formula  case  functional  remark  avg. bond length (stretching bonds) [Å]
aminated monoclinic HfO$_2$(001) with 3.8 bridging NH$_2$ and 3.8 bridging OH per nm²  band of the Hf-Cl stretch of Cl bonded to Hf (the higher in wavenumber of 2 such; one mode per cell) at the reacting site after the step N-H* + HfCl4 → N-HfCl3* + HCl, 1.1 nm² cell  GGA-PBEsol  the product may have lower forms  2.340